With DFT-PBEsol, we obtain for Mg2Sc3Pd4 (P-3m1) a stiffness matrix element C33 of 151.3 GPa, a stiffness matrix element C44 of 17.55 GPa, a Voigt-Reuss-Hill Poisson ratio ν_VRH of 0.402, an aggregate compressional wave velocity VP of 4.335 km s⁻¹, a speed of sound (shear waves, polycrystal) of 1.755 km s⁻¹ and a Debye temperature from elastic constants of 228.9 K.

With hybrid DFT (HSE06), we obtain for Zn substituting for Al in LiAlH4 (I41/a) (25% Zn) a computed largest energy gap near the Fermi level of 3.348 eV and a computed HOMO-LUMO energy gap ΔEHL of 0.000 eV.

With DFT-PBEsol, we obtain for YHf5N6 (C2/m) an electronic DOS in a window of about ±0.4 eV centered on the Fermi energy of 0.270 states/eV per atom, an isotropic shear modulus μ (Hill approximation) of 167.7 GPa, an E_VRH of 415.0 GPa, a Voigt-Reuss-Hill Poisson ratio ν_VRH of 0.238, an aggregate compressional wave velocity VP of 6.239 km s⁻¹ and a speed of sound (shear waves, polycrystal) of 3.660 km s⁻¹.

With OFR2, we obtain for Cd substituting for Ag (Cd_Ag) in La2AgBi (P4/mmm) (1/8 substitution) an electronic DOS in a window of about ±0.4 eV centered on the Fermi energy of 0.893 states/eV per atom.

Calculations on NaAg3Al2B2S8 (C2) with EV93 yield an average electron effective mass of 0.36 m0.

Calculations on PbFCl-type cerium(III) oxychloride with PBEsol+SOC yield a net magnetization of 0.31 μ_B/atom.

Calculations on ScMnAsO (P4/nmm) with HSE12s yield a largest local spin magnetic moment μ_spin of 4.155 μB.

With r2SCAN+SOC, we obtain for a neutral Hf vacancy in HfZr3Sb2P2 (P3m1) (32-atom cell, from the pure elements) (remark: doubtful: it includes the strain energy of another functional's geometry) an energy of formation of 3.29 eV.

With DFT-PBEsol, we obtain for a neutral Ta vacancy (site 2 of 5) in Zr3Ta5C8 (Cm) (48-atom cell, from the pure elements) an energy of formation of 6.27 eV.

Calculations on a (110)-oriented Ti3GaC surface (C2/m) (11.8 Å thick) with DFT-PBEsol yield a computed bandgap of 0.00 eV.

With SCAN+rVV10, we obtain for the (100) surface of CaZn3Ga (I4mm) (8.3 Å film) (remark: doubtful: it includes the strain energy of another functional's geometry) a surface energy γ of 1.15 J m-2.

Calculations on a (100)-oriented ScMnGe surface (P4/nmm) (9.5 Å thick) with hybrid DFT (HSE06) yield a net magnetization of 1.04 μ_B/atom.

With DFT-PBEsol, we obtain for a (11-20)-oriented PdNi3GeSi surface (P3m1) (5.9 Å thick) an electronic DOS in a window of about ±0.2 eV centered on the Fermi energy of 0.683 states/eV per atom.

With DFT-PBEsol, we obtain for N substituting for C (N_C) (next to 1 H) in LiC2HO2 (P-1) (1/12 substitution) a net spin magnetisation per cell of 1 μB and a largest local spin magnetic moment μ_spin of 0.255 μB.

Calculations on Mn substituting for Ta (Mn_Ta) in ditantalum pentoxide (Ta2O5) (Pmmn) (with 25% manganese) with LDA+U yield a net spin magnetisation per cell of 2.006 μB and a largest local spin magnetic moment μ_spin of 2.930 μB.

Calculations on TaReSi (P31m) with r2SCAN+SOC yield an electronic DOS in a window of about ±0.4 eV centered on the Fermi energy of 0.529 states/eV per atom.

With SevenNet-0 (machine-learned potential), we obtain for a neutral O vacancy (V_O) (site 8 of 8) in LiLa3Ti4O12 (Cm) (pure-element reservoirs, 40-atom supercell) an energy of formation of 5.84 eV.

Calculations on Hf substituting for La (Hf_La) (7-fold site) in X1-lanthanum monosilicate (1/8 substitution) with AM05 (remark: doubtful: it includes the strain energy of another functional's geometry) yield a substitution energy of 2.51 eV.

Calculations on RhAuCuZn (F-43m) with PET-OMAD-S (machine-learned potential) (remark: without LO-TO splitting) yield a highest optical phonon frequency at Γ of 204 cm-1.

With rVV10, we obtain for AlSF (P3m1) a reciprocal of the direction-averaged inverse hole effective mass of 1.890 m0.

With MS0, we obtain for a (110)-oriented RbHgBr3 surface (C2/m) (8.3 Å thick) an ionization potential of 6.89 eV.

Calculations on a (10-10)-oriented Au5Ag surface (P-62m) (12.9 Å thick) with hybrid DFT (HSE06) (remark: doubtful) yield an electronic DOS in a window of about ±0.2 eV centered on the Fermi energy of 0.212 states/eV per atom.

With HISS, we obtain for a (110)-oriented AgCuAu2Sn2 surface (Cmme) (10.6 Å thick) a workfunction of 4.42 eV.

Calculations on a (110)-oriented Y4IrAg3 surface (P4/mmm) (9.9 Å thick) with DFT-PBEsol yield a workfunction of 3.35 eV.

Calculations on a neutral Br vacancy (site 2 of 3) in Na3VBr6 (C2) (30-atom cell) with r2SCAN+D3(BJ)-ATM yield a net spin magnetisation per cell of 7 μB and a largest local spin magnetic moment μ_spin of 2.334 μB.

Calculations on trilithium tantalate (Li3TaO4) (Pmn21) with DFT-PBEsol yield a theoretical density of 4.956 g/cc, a mean nearest-neighbor separation of 1.896 Å, a unit-cell edge length a of 6.559 Å, a cell length b of 5.652 Å and a mean nearest-neighbour (NN) distance of tantalum for a coordination number of 4 of 1.864 Å.

Calculations on a (001)-oriented VSiO3 surface (C2/c) (9.9 Å thick) with optPBE-vdW (remark: not the ground state) yield a net magnetization of 0.50 μ_B/atom.

Calculations on a (10-10)-oriented ScCu3Ga2 surface (P63/mmc) (10.7 Å thick) with DFT (r2SCAN) yield a workfunction of 4.61 eV.

Calculations on a (100)-cut slab of V4Rh5 (roughly 8 Å in thickness, a {110} face of the cubic parent, outermost rhodium substituted with iridium) with hybrid DFT (HSE06) yield an electronic DOS in a window of about ±0.2 eV centered on the Fermi energy of 0.693 states/eV per atom.

With DFT-PBEsol, we obtain for Cu substituting for Ti (Cu_Ti) in cubic titanium(IV) carbide (1/16 substitution) an electronic DOS in a window of about ±0.4 eV centered on the Fermi energy of 0.221 states/eV per atom.

Calculations on Cs2PbBrI3 (Immm) with DFT-PBEsol yield a reciprocal of the direction-averaged inverse hole effective mass of 0.247 m0.

Calculations on the (101) surface of ZrTiAg (P4/nmm) (9.7 Å film) with hybrid DFT (HSE06) yield a workfunction of 3.66 eV.